{"compound": "W₄S₃Se₄Te", "space_group": "P3m1, #156", "method": "rev-vdW-DF2", "ΔE_f [eV atom⁻¹]": -0.61}
{"compound": "Ti₂CoAl₃", "space_group": "Pmm2, #25", "method": "PBEsol", "ΔE_f [eV atom⁻¹]": -0.39}
{"compound": "Ba₂Na₂CS", "space_group": "P6̄m2, #187", "method": "PET-MAD-S 1.6 (machine-learned potential)", "ΔE_f [eV atom⁻¹]": -0.29}
{"compound": "ordered Sc₀.₅In₀.₅N", "space_group": "P4̄m2, #115", "method": "PBE", "ΔE_f [eV atom⁻¹]": -0.75}